beta-ZrSi (#63) was studied in DFT-LDA, where its formation energy from the elements equals -1.03 eV/atom. Experimentally, ZrSi (FeB type, Pnma) has a formation enthalpy of -37 kcal/mol (298 K).
B5P3Sb2 (#160) (ε_biax = +1% in the (0001) plane) was studied in r2SCAN meta-GGA, where its (0001) out-of-plane strain equals -0.220 %.
GeIn2Te4 (R-3m) was studied in rVV10 (remark: without LO-TO splitting), where its highest phonon wavenumber at q = 0 (without LO–TO splitting) equals 145 cm-1.
LuRu (#221) was studied in PET-OMAD-S (machine-learned potential), where its compression modulus equals 131 GPa.
Within r²SCAN+D3(BJ), CdZn3S3Se (Pmm2) is found to have an ε(0) of 8.9.
W2TiB2 (#127) was studied in r2SCAN meta-GGA, where its electronic DOS in a window of about ±0.2 eV centered on the Fermi energy equals 0.206 states/eV per atom.
Within PET-MAD-S 1.6 (machine-learned potential), Ta3NbN4 (P-6m2) (remark: without LO-TO splitting) is found to have a highest phonon wavenumber at q = 0 (without LO–TO splitting) of 730 cm-1.
Within DD-r²SCANH, Ga2AlBAs4 (#121) (in the unit cell of Ga2AlBP4) is found to have a computed band-gap energy of 1.55 eV.